Computed values

compound; space group; case; method; remark; result
AlB2-type MoB2; -; Mo-site Sc, 1 out of 8; r²SCAN+SOC; -; density of states N(E) averaged over approximately E_F ± 0.4 eV 0.412 states/eV per atom
Mo3VS6Se2; P-6m2; -; HSE06; -; "calculated largest E_g near the Fermi energy 0.806 eV; calculated gap between the highest occupied and lowest unoccupied levels 0.806 eV; largest local magnetic moment (spin contribution) 1.179 Bohr magnetons"
Ta3Cu2Al3 (11-20); P3m1; d_slab = 10.9 Å; HSE06; doubtful: it includes the strain energy of another functional's geometry; surface energy per unit area 1.79 J m-2
Pb4S3Se; R-3m; neutral Se on the S site (site 2 of 2), pure-element reservoirs, 32-atom supercell; LDA; doubtful: it includes the strain energy of another functional's geometry; energy of formation 0.08 eV